AM05 run on VNbCSi (R3m), using the TiNbCSi cell parameters finished: density of states within about 0.2 eV of the Fermi energy = 0.910 states/eV per atom, Fermi-surface average of v_F = 3.448 10⁵ m/s
mBJ run on CaHgOS (P63mc), (0001) plane strained biaxially by +1.6% finished: calculated electronic band gap = 2.1 eV
r2SCAN run on ScPd (Pm-3m) finished: bulk modulus = 123 GPa
vdW-DF-C09 run on TaSSe (P63mc), under 1 GPa finished: mean atomic volume = 20 A^3/atom
PBE run on K2NaAlF6 (Fm-3m), (111) plane strained biaxially by -2% (remark: doubtful) finished: direction-averaged hole mass m_h (harmonic mean) = 3.868 mₑ
PBEsol run on Na2Nb3S6Te (P-62m) finished: density of states within about 0.4 eV of the Fermi energy = 0.340 states/eV per atom
PBEsol run on Zn3PAs (Pmm2) finished: mean atomic volume = 19 A^3/atom
PBEsol run on Fe3TlTe3 (P63/m), [0001] axis strained uniaxially by -1% finished: calculated electronic band gap = 0.0 eV
optB88-vdW run on NbP (P-6m2), -2.25% biaxial strain in (10-10), no Poisson relaxation finished: frequency of the lowest Γ-point optical mode (negative values denote imaginary frequencies) = 359.8 1/cm
PBE run on YScAl4N6 (Cm), (001) plane strained biaxially by +0.75% finished: calculated min. direct gap = 1.673 eV
PET-OMat-S (machine-learned potential) run on NdGeSi (Imma) (remark: doubtful: it relaxed to a cell whose proportions differ from the given one's by over 8%) finished: mean atomic volume = 22 A^3/atom
PBE+U run on GdNiSi (P21/c) finished: magnetic moment = 2.4 μ_B/atom